W2Ta2Ba5O13 in Cmcm
functional: r²SCAN
bulk modulus: 157 GPa

FeCuErSrO5 in P4mm
functional: r2SCAN+U
remark: 4f levels left out
computed band gap: 0.5 eV